Computed values

[r2SCAN meta-GGA] amorphous InGaZnO₄ quenched at 270 K/ps, O atom (bonded to 1 In and 2 Zn; 2.70 Å from the defect) at an O vacancy (charge 0; the missing O was bonded to 1 In, 1 Ga and 1 Zn; nearest metals Zn at 1.3 Å, Ga at 2.0 Å, In at 2.4 Å, Ga at 3.2 Å and Ga at 3.5 Å) (remark: such values missed their lab check; a learned potential made the glass): NQCC C_Q for ¹⁷O = 4.34 MHz, quadrupole asymmetry parameter η = 0.60